Simulation summary

When a surface Mo atom (bonded to 10 Mo, and to O of the adsorbate; 0.1 Å above the adsorbate-free surface's top heavy atom) beside intact adsorbed SiMe3(OH) on bare Mo(110) surface (coverage 0.89 × 10¹⁴ cm⁻²) is calculated with r2SCAN ΔSCF on r2SCAN+rVV10 geometries (remark: its lab check passed, but had no case like this), the binding energy of the Mo 3d5/2 photoemission line (zero at the Fermi level, calibrated using one measured line) is 227.93 eV, the Mo 3d5/2 BE shift from the substrate signal is 0.03 eV, the initial-state part of BE(Mo 3d5/2) − BE(substrate Mo 3d5/2) is 0.18 eV and the final-state (screening) contribution to the Mo 3d5/2 binding energy shift from the substrate line is -0.15 eV. When vacancy-mediated migration of Cr in Re in P6₃/mmc (on the Re sublattice, in a pair with one Re vacancy) is calculated with optB86b-vdW on r2SCAN geometries, the Cr magnetic moment in the lowest-energy configuration is 0 μB. We ran PBEsol ΔSCF on HSE06 geometries on an added S atom (bonded to 1 H at 1.34 Å and 1 Si at 2.11 Å with an angle of 95°; 2.8 Å into the amorphous SiO2 from the interface) at a Si dangling bond (backed by two O and one Si) with added SH (charge 0; 2.1 Å into the amorphous SiO2 from the interface) in a stack of SiO2 on Si(110) (remark: atoms' shifts narrowly missed their lab check; one small model of the interface) and found that its Si-VBM-referenced S 2p3/2 binding energy Eb with single-line calibration to experiment is 162.70 eV. We ran r2SCAN+rVV10 on a surface Si atom (bonded to 6 Ni and Si, and to Hf of the adsorbate; 1.4 Å below the adsorbate-free surface's top heavy atom) beside intact adsorbed HfI4 on NiSi(010) (clean surface, Pnma indexing, b = shortest axis) (coverage 0.89 × 10¹⁴ cm⁻²) (remark: the thin slab distorts; the surface is metastable, as it has a lower form; partly dissociated, with a bond stretched by over 18%; at best metastable, as a reacted form is lower) and found that its d_min(Si–Ni) is 2.28 angstrom, its maximum bond distance r_max(Si–Ni) is 2.52 angstrom, its d(Si–Si) is 2.56 angstrom and its Si(surface)-Hf(adsorbate) bond distance is 3.06 angstrom.